* monoclinic Ta3W5Mo4 (space group #12), (111) facet: r²SCAN electron work function 4.33 eV